Within r²SCAN+SOC, a sulfur atom occupying a selenium lattice site in barium bismuth selenide (Ba₄BiSe₂) [I4₁/amd] (sublattice concentration 1/8) (remark: doubtful: it includes the strain energy of another functional's geometry) is found to have a substitution energy of -0.1 eV.
Within HSE06, an ordered Mg₀.₂Cd₀.₂Zn₀.₆Te(100) slab [Imm2] (slab thickness = 4.4 Å) is found to have a calculated smallest direct gap of 2.978 eV.